Mg3Zn3SSe5 [Cm], 2 + 2 superlattice | DFT-r2SCAN | mean electron mass: 0.18 electron masses
Na₂Cs₂TeS [P4mm, no. 99], 1/1 SL | DFT-PBE | mean electron mass: 0.25 electron masses
PtCs₂C₂ [P-3m1, no. 164] | DFT-PBE | mean electron mass: 0.34 electron masses
CdZnC₂O₆ [R-3, no. 148], 1/1 SL | PW91 | mean electron mass: 0.75 electron masses
Al₃PAs₂ [Imm2, no. 44] | DFT-r2SCAN (remark: doubtful) | mean electron mass: 0.32 electron masses
Mg₂Na₂SbAs [Pmma, no. 51], 1/1 SL | DFT-PBEsol | mean electron mass: 0.14 electron masses
AlSbO3 [Pm-3m] | mBJ | mean electron mass: 0.21 electron masses
AlGa₂InAs₂P₂ [Pm, no. 6], 2/2 SL | PBEsol+D3(BJ) | mean electron mass: 0.09 electron masses